First-principles data

## zirconium manganese boride Zr2MnB4 (space group Immm)
WC results
DOS near E_F (about ±0.4 eV): 0.510 states/eV per atom
degree of spin polarisation around E_F: 11.49 %
maximum spin magnetic moment on a single atom: 2.349 μB

## A15 AuNb3
WC results
DOS near E_F (about ±0.4 eV): 1.167 states/eV per atom

## Ba6SrCa2Zn3 (space group Cmm2), -1.5% biaxial strain in the (001) plane
mBEEF results
DOS near E_F (about ±0.4 eV): 1.125 states/eV per atom

## fcc Pb
DFT-LDA results
DOS near E_F (about ±0.4 eV): 0.472 states/eV per atom
G_H: 12.85 GPa
modulus of elasticity (Hill average): 35.64 GPa
elastic constant C11: 60.35 GPa
elastic constant C12: 48.54 GPa
elastic constant C44: 21.47 GPa
measured: shear modulus 5.39 GPa (fcc), Young's modulus 16 GPa (fcc, 298 K), C11 48.5 GPa (single crystal), C12 41 GPa (fcc, single crystal), C44 15 GPa (single crystal, 298 K)

## Pd-Ni-Zn compound PdNi2Zn3 (space group P4/mmm)
r2SCAN+rVV10 results
DOS near E_F (about ±0.4 eV): 0.347 states/eV per atom

## Pt-Ni-Ag compound Pt8NiAg (space group P2/m)
DFT-LDA results
DOS near E_F (about ±0.4 eV): 1.427 states/eV per atom
degree of spin polarisation around E_F: -7.73 %
maximum spin magnetic moment on a single atom: 0.442 μB

## zirconium titanium nitride ZrTiN (space group Cmmm)
TM results
DOS near E_F (about ±0.4 eV): 0.539 states/eV per atom
energy relative to the composition-weighted average of Zr2N and Ti2N in their Pnnm forms: 28.31 meV per atom

## Sn3Ir3Ru3InMg2 (space group Imm2)
HSE results
DOS near E_F (about ±0.4 eV): 0.167 states/eV per atom
energy relative to the composition-weighted average of MgRuIrSn and InRuIrSn in their F-43m forms: -37.45 meV per atom

## WC-type ZrS (space group P-6m2)
r2SCAN+D3(BJ)-ATM results
DOS near E_F (about ±0.4 eV): 0.154 states/eV per atom

## LaHgHfBi3 (space group P21/m)
GGA-PBEsol results
DOS near E_F (about ±0.4 eV): 0.436 states/eV per atom
G_H: 24.19 GPa
modulus of elasticity (Hill average): 63.95 GPa
Hill-averaged Poisson ratio: 0.322
longitudinal acoustic velocity (polycrystalline average): 2.848 km s⁻¹
transverse sound velocity v_t of the polycrystalline aggregate: 1.460 km s⁻¹

## Ru-Cd compound RuCd2 (space group I4/mcm)
HISS results
DOS near E_F (about ±0.4 eV): 0.367 states/eV per atom
maximum phonon frequency at Γ (simulation cell): 297.3 cm-1

## titanium molybdenum germanide Ti3MoGe2 (space group P2/m)
N12 results
DOS near E_F (about ±0.4 eV): 0.709 states/eV per atom